perovskite LaLuO3 ((110) film at +2% biaxial strain, space group Pnma) was studied in GGA-PBEsol (remark: not checked against measurements), where its strain energy relative to the unstrained cell equals 17.3 meV per formula unit and its mean in-plane stress (positive for tension) equals 2.7 GPa.
Within r2SCAN+rVV10, RP Ba₄Ti₃O₁₀ ((001) film, +2% biaxial strain, Fmm2) (remark: not checked against measurements) is found to have a strain energy relative to the unstrained cell of 94.4 meV per formula unit and a mean in-plane stress (positive for tension) of 2.9 GPa.